Crystal; Space group; Functional; Remark; Enthalpy of mixing ΔH_mix with respect to pure P63/mmc thallium and P63/mmc zinc [meV per atom]
orthorhombic Tl3Zn; Imm2; DFT (PBEsol); doubtful: the cell and its end members may not have kept one structure; 122.2